Computed values

According to PBEsol, Si: the Si(001) surface with 1 Ga and 3 H added, structure 65fbe1 has an energy relative to the initial configuration of -0.29 eV.